DFT results

[DFT (PBEsol)] CdHg4ZnTe6 (Cm): mean bond length between the Te site and its 4 nearest neighbours = 2.786 Å
[DFT (r2SCAN)] Cd3ZnTe4 (Pm): mean bond length between the Te site and its 4 nearest neighbours = 2.794 Å
[DFT (r2SCAN)] Mg3Zn5Te8 (Pm): mean bond length between the Te site and its 4 nearest neighbours = 2.707 Å
[DFT (r2SCAN)] CdHgZnTe3 (Cm): mean bond length between the Te site and its 4 nearest neighbours = 2.779 Å